Calculated properties

PBE run on ordered Sn₀.₅Ge₀.₅O₂ (P2₁/c, #14), +1% biaxial strain parallel to (001) finished: unit-cell parameter a = 5.596 Å, lattice parameter b = 4.740 Å, c = 5.538 Å, D_calc = 6.268 g/cm^3, average distance from each atom to its closest neighbor = 1.937 Å, shortest bond length from Sn to its first coordination sphere = 2.057 Å